Computed values

PBE run on LaAu3SiAl [P2/m], uniaxially strained by -4.5% along [100] finished: d_max from La to its first coordination shell = 3.653 Å, mean transverse strain ε_trans = 1.583 %
PBE run on NbVN2 [P4/mmm] finished: density of states within about 0.2 eV of the Fermi energy = 0.719 states/eV per atom, average electron speed at the Fermi level = 4.478 10⁵ m/s, spin polarization near the Fermi level = 28.40 %, maximum local spin moment = 0.873 μ_B
PBEsol run on InScN2 [C2] (remark: doubtful: it includes the strain energy of another functional's geometry) finished: formation energy from the elements = -0.9 eV atom⁻¹
HSE06@PBE run on PtZrS4 [P2/c], at a pressure of 2 GPa finished: calculated energy band gap = 1.3 eV